## rock-salt indium mononitride, neutral vacant indium site, supercell of 32 atoms
PBE+D3(BJ) results
remark: doubtful
electronic density of states near the Fermi level (within about 0.4 eV): 0.390 states/eV per atom

## TiPN₃ (Amm2), substitutional carbon impurity at the nitrogen site (next to 1 P), 1 in every 18 substituted
SevenNet-0 (machine-learned potential) results
substitution energy: 2.69 eV